We ran rMGGAC on TaW$_7$ (space group P4/mmm) (remark: doubtful) and found that its D(E) averaged from about 0.2 eV below to about 0.2 eV above E$_F$ is 0.319 states/eV per atom.
We ran PET-MAD-S 1.6 (machine-learned potential) on InGaAl3As5 (space group R3m) and found that its E$_{form}$ is -0.52 eV atom⁻¹.
When VMo$_3$N$_4$ (space group P$\bar{6}$m2) ([0001]–[1$\bar{1}$00] shear strain: +3.6%) is calculated with HSE06, the calculated band gap E$_g$ is 0.00 eV.
When Na$_3$ClBr$_2$ (space group P$\bar{3}$m1) is calculated with MACE-MPA-0 (machine-learned potential), the volume is 26.2 Å3/atom.
When AcAs4CsKLaLi4 (space group Cm) is calculated with PBEsol, the volumetric mass density is 4.583 g/cm^3, the ⟨d$_{NN}$⟩ is 2.825 Å, the cell length a is 19.62 Å, the b-axis length is 4.478 Å, the c-axis lattice parameter is 7.769 Å and the angle β between the conventional lattice vectors a and c is 113.3 degrees.
We ran LDA on Ag$_2$InAlTe$_2$Se$_2$ (space group P1) and found that its electron effective mass m* is 0.06 m₀.
When ZnFe$_7$N$_2$ (space group I4/mmm) is calculated with MS0, the magnetic moment is 1.78 μB per atom.
When CaPt$_2$B$_2$C (space group I4/mmm) (using the SrPt$_2$B$_2$C cell parameters) is calculated with r2SCAN, the calculated band gap E$_g$ is 0.00 eV.